{"compound": "trigonal F6GeTl2", "space_group": "#164", "method": "DFT (r2SCAN)", "crystal density [g cm⁻³]": 6.92, "decomposition energy ΔE_d (compound minus competing phases) [meV/atom]": -57, "cohesive energy of the solid [eV atom⁻¹]": 3.94}
{"compound": "orthorhombic Gd2Te5", "space_group": "#63", "system": "hydrogen interstitial", "method": "DFT (r2SCAN)", "H–host binding energy for a single guest atom [eV]": -1.10, "partial atomic volume of a single added H atom [Å^3]": 7.6, "change in total magnetic moment of the cell on adding one H atom [μB]": 0.02}
{"compound": "orthorhombic Al4BaSe7", "space_group": "#31", "system": "(110)-oriented surface", "method": "DFT (r2SCAN)", "surface energy γ [J m-2]": 0.5}
{"compound": "zircon-type HfO4Si", "method": "G0W0@r2SCAN, before the exciton", "one-shot GW bandgap before subtracting the exciton binding energy [eV]": 8.26}